Simulation summary

orthorhombic NaLi$_{2}$Ba$_{3}$Ag$_{2}$Po$_{2}$Te$_{6}$ in Cmm2, #35 by r²SCAN+rVV10 → net spin moment 0.0 μ_B/atom
monoclinic Rb$_{6}$O in C2/m, #12 by optB86b-vdW → net spin moment 0.0 μ_B/atom
rhombohedral TlCu$_{3}$Re$_{6}$Te$_{3}$Se$_{3}$S$_{5}$ in R3c, #161 by DFT-r2SCAN → net spin moment 0.0 μ_B/atom
BiAl2S4 in P4/nnc, tetragonal by DFT-r2SCAN → net spin moment 0.0 μ_B/atom
rhombohedral Mg$_{3}$CoO$_{4}$ in R$\bar{3}$m, #166 by r²SCAN+U (remark: the magnetic order is undecided) → net spin moment 0.4 μ_B/atom
tetragonal ScNb$_{4}$C$_{4}$N in P4/nmm, #129 by DFT-r2SCAN → net spin moment 0.0 μ_B/atom
cubic Sc$_{4}$N$_{3}$ in Pm$\bar{3}$m, #221 by DFT-r2SCAN (remark: the magnetic order is undecided) → net spin moment 0.0 μ_B/atom
tetragonal LaTiN$_{2}$ in P4/nmm, #129 by DFT-r2SCAN → net spin moment 0.0 μ_B/atom